Simulation summary

r2SCAN run on In2O3 (Ia-3) doped with lead to 4.8×10²⁰ cm⁻³ (1.56% of the indium sites), periodic array of neutral dopants, site beside 6 O, at the undoped r2SCAN lattice, site symmetry 2, no spin-orbit coupling (remark: the same calculation in HSE06 missed its lab check; another form is close in energy, and other methods may prefer it) finished: theoretical change in the band gap (undoped host with as many electrons in jellium) = -0.009 eV, rise of the absorption edge (undoped host with as many electrons in jellium) = 0.846 eV, optical effective mass (undoped host with as many electrons in jellium) = 0.329 m_e, unscreened plasma energy (undoped host with as many electrons in jellium) = 1.41 eV
LAK on r2SCAN geometries run on Nb-doped cubic SrTiO3 (Pm-3m) with 12.5% of the Ti sites substituted (2.1×10²¹ cm⁻³), periodic array of neutral dopants, at the undoped r2SCAN lattice, no spin-orbit coupling (remark: the same calculation in HSE06 missed its lab check; forms that distort the whole host were lower) finished: theoretical change in the band gap (undoped host with as many electrons in jellium) = 0.181 eV, optical effective mass (undoped host with as many electrons in jellium) = 0.824 m_e, unscreened plasma energy (undoped host with as many electrons in jellium) = 1.87 eV